| Compound | Case | Method | Remark | Result |
|---|---|---|---|---|
| gaseous TeCl(OiPr) | name: chloro(isopropoxo)tellurium | B2GP-PLYP-D3(BJ)//ωB97X-D3(BJ) | not checked against measurements; the ion is at best metastable | adiabatic ionization energy 8.05 eV |
| gaseous CH3C(CH)(CH3)2 | - | ωB97M-V//ωB97X-D3(BJ) | not checked against measurements; a ground state's spin is unsure | adiabatic ionization energy (the cation is rearranged) 5.03 eV |